{"compound": "4H-SiC(0001), with one H on each top Si atom, after replacing 12.2 H per nm² by Br", "system": "reaction H(surface) + HBr(g) → Br(surface) + H2(g), 0.98 nm² cell", "method": "HSE06//r2SCAN+rVV10", "remark": "r2SCAN+rVV10 missed its lab check on metals; a rebuilt layer, which a real surface needn't reach; on the hexagonally stacked one of this polytype's two terraces", "mean energy of reaction for building up this coverage from zero [eV]": 0.41, "average reaction energy from 9.2 per nm² to this coverage [eV]": 1.75}
{"compound": "reactant complex of the gas-phase protonolysis Pt(acac)2 + (CH3)3CNH2 → Pt((CH3)3CNH)(acac) + Hacac", "system": "singlet; Hacac: acetylacetone (enol), acac: acetylacetonate", "method": "ωB97X-D3(BJ)", "d(Pt–O) for the bond broken by the reaction [angstrom]": 1.99, "Pt–O Mayer BO (bond cleaved in the reaction)": 0.59, "d(H–N) for the bond broken by the reaction [angstrom]": 1.04, "H–N Mayer BO (bond cleaved in the reaction)": 0.91, "Pt–N separation for the bond created by the reaction [angstrom]": 2.04, "Mayer bond order of the Pt–N bond formed in the reaction": 0.69}
{"compound": "α-cristobalite SiO2(101) with 4.9 single silanols per nm²", "system": "band of the O-H stretch of weakly hydrogen-bonded OH bonded to Si (one mode per cell) at the reacting site after the step O-H* + SiH2I2 → O-SiH2I* + HI, 1.6 nm² cell", "method": "rev-vdW-DF2", "remark": "not checked against measurements; the product may have lower forms", "infrared intensity per cell for polarization perpendicular to the surface [km/mol]": 150}
{"compound": "interstitial O near the monoclinic ZrO2(001)/amorphous SiO2 interface", "system": "2.4 Å into the monoclinic ZrO2 from interface 1, bonded to 1 O at charge +2, bonded to 1 Si + 1 Zr at charge -2", "method": "HSE", "remark": "one site in one model; includes a wider rearrangement of the stack; the defect moves or rebonds away from this site; not converged with the cell's size; its depth differs with its charge; this method missed its lab check", "disproportionation energy U_eff for 2 D^q → D^(q+1) + D^(q−1), q = +1 [eV]": -2.29}
{"compound": "monoclinic ZrO2", "system": "complex of N at the O position and N at the O position, charge +2, spin 1, on the O site with 3 Zr at a mean 2.09 Å and the O site with 3 Zr at a mean 2.09 Å, about C1 symmetry, nucleus: N with 1 N at 1.26 Å and 2 Zr at 2.23 to 2.28 Å, part of the defect and with the most spin", "method": "DD-PBE0 on HSE06 geometries", "remark": "the ground state is unsure; the sign means little, as η is near 1", "C_Q(¹⁴N) [MHz]": 0.59}
{"compound": "amorphous GaZnO_x (Ga/Zn = 1/5)", "system": "Zn atom (bonded to 4 O; 2.98 Å from the defect) at interstitial H (charge -1; as a hydroxyl; nearest metals Zn at 2.4 Å, Zn at 2.5 Å, Zn at 2.6 Å, Zn at 2.6 Å and Zn at 2.8 Å)", "method": "r²SCAN", "remark": "such values missed their lab check; a learned potential made the glass; it may ionize in a larger cell; metals trap two of the electrons, and in HSE06 such forms are almost never as stable as charge +1; includes a lasting rearrangement of the glass", "nuclear quadrupole coupling constant C_Q of ⁶⁷Zn [MHz]": 20.2, "η_Q": 0.13}
{"compound": "Ga vacancy near the interface of Si3N4 on the polar faces of Al0.25Ga0.75N", "system": "depth 0.7 Å into Al0.25Ga0.75N from interface 1 (metal-face Al0.25Ga0.75N(0001)/Si3N4 interface), bonded to 4 N", "method": "HSE", "remark": "one site in one model; this method missed its lab check", "Fermi-contact term A_iso for N-14, atom of highest spin density, q = -2 [MHz]": 28.5}
{"compound": "Si-O bond breaking by acid hydrolysis (H3O⁺, aqueous) in the SiF3-OSi(OH)3 cluster model of SiO2", "system": "A-type (associative) path, +1 explicit H2O, 1 M etchant", "method": "ωB97M-V/C-PCM//B3LYP-D4", "remark": "this method missed its lab check; the change with temperature is unreliable; a lower path may exist; with so few waters the barrier may be far off", "log10 of the reaction rate per bond in 1/s from the Eyring equation at 80 °C with 1 M etchant": -5.4, "log10 of the reaction rate per bond in 1/s from the Eyring equation at 160 °C with 1 M etchant": -3.6}